Simulation summary

| compound | space group | method | volume [Å³ per atom] |
|---|---|---|---|
| Ca2AgBiSe4 | P2/m | PET-MAD-S 1.6 (machine-learned potential) | 25.9 |